RPBE ΔSCF on r2SCAN+rVV10 geometries run on uncovered (111) face of CoSi2 with a terminal silicon–cobalt–silicon trilayer, surface Co atom (bonded to 7 Si, and to Br of the adsorbate; 0.5 Å below the adsorbate-free surface's top heavy atom) beside adsorbed atomic Br, surface concentration Γ = 0.91 nm⁻² (remark: its lab check passed, but had no case like this; its calibration, in a metal, may not carry over) finished: binding energy Eb of the cobalt 2p3/2 level with respect to the Fermi energy after calibration to one experimental line = 778.28 eV
RPBE ΔSCF on r2SCAN+rVV10 geometries run on adsorbate-free Co (0001) facet, surface Co atom (bonded to H and 9 Co, and to Si of the adsorbate; 0.1 Å above the adsorbate-free surface's top heavy atom) beside reacted SiHMe3 (split into C3H9Si (on Co) and H (on Co)), surface concentration Γ = 1.19 nm⁻² (remark: its lab check passed, but had no case like this; its calibration, in a metal, may not carry over; other products may be lower; about the mean of a spin-split line) finished: binding energy Eb of the cobalt 2p3/2 level with respect to the Fermi energy after calibration to one experimental line = 778.12 eV